DFT results

We ran r2SCAN+U+rVV10 fit to orders on Fe₃VO₆ in Pna2₁ (transition: Curie) and found that its Weiss temperature θ from a fit to spin-configuration energies is -1142 K.

When K₂Mn₃S₄ in P2/c (transition: Néel) is calculated with r2SCAN fit to orders, the Weiss temperature θ from a fit to spin-configuration energies is -1980 K.

When CoF₃ (cobalt trifluoride) in C2/c (transition: Néel) is calculated with PBE+U fit to orders, the Weiss temperature θ from a fit to spin-configuration energies is -778 K, the spin-wave bandwidth from exchange constants fitted to magnetic orderings is 91 meV and the spin-wave speed c from a spin model fitted to the energies of magnetic orderings is 30.3 km s⁻¹.

In experiments on MnO (fcc, Fm-3m), the Curie-Weiss temperature is -610 K. When MnO in Pmmn (transition: Néel) is calculated with r2SCAN+U fit to orders, the Weiss temperature θ from a fit to spin-configuration energies is -944 K, the spin-wave bandwidth from exchange constants fitted to magnetic orderings is 72 meV and the spin-wave speed c from a spin model fitted to the energies of magnetic orderings is 14.9 km s⁻¹.

We ran r2SCAN+U fit to orders on RbVCl₃ in P6₃/mmc (transition: Néel) and found that its Weiss temperature θ from a fit to spin-configuration energies is -515 K, its spin-wave bandwidth from exchange constants fitted to magnetic orderings is 81 meV and its spin-wave speed c from a spin model fitted to the energies of magnetic orderings is 37.0 km s⁻¹.

We ran r2SCAN+rVV10 fit to orders on KSr₂GdTe₄ in I4/mmm (transition: Néel) and found that its Weiss temperature θ from a fit to spin-configuration energies is -21 K, its spin-wave bandwidth from exchange constants fitted to magnetic orderings is 2 meV and its spin-wave speed c from a spin model fitted to the energies of magnetic orderings is 1.1 km s⁻¹.

When TlMoCl₆ in R3 (transition: Néel) is calculated with r2SCAN+U+rVV10 fit to orders, the Weiss temperature θ from a fit to spin-configuration energies is -120 K.

When HgBeCrF₄ in P4/n (transition: Néel) is calculated with r2SCAN+U fit to orders, the Weiss temperature θ from a fit to spin-configuration energies is -400 K.

We ran r2SCAN+rVV10 fit to orders on KMn₄AsSe₃ in Amm2 (transition: Néel) and found that its Weiss temperature θ from a fit to spin-configuration energies is -2657 K, its spin-wave bandwidth from exchange constants fitted to magnetic orderings is 180 meV and its spin-wave speed c from a spin model fitted to the energies of magnetic orderings is 51.0 km s⁻¹.

Experimentally, Co2SiO4 (orthorhombic, Pnma) has a Curie-Weiss temperature of -65 K. When Co2SiO4 in Fd-3m (transition: Curie) is calculated with r2SCAN+U fit to orders, the Weiss temperature θ from a fit to spin-configuration energies is 59 K.

When Li₃Mn₂BeP₃ in Cm (transition: Curie) is calculated with r2SCAN+rVV10 fit to orders, the Weiss temperature θ from a fit to spin-configuration energies is -2767 K and the spin-wave bandwidth from exchange constants fitted to magnetic orderings is 266 meV.

When BaMnAsP in Imm2 (transition: Néel) is calculated with r2SCAN fit to orders, the Weiss temperature θ from a fit to spin-configuration energies is -2645 K.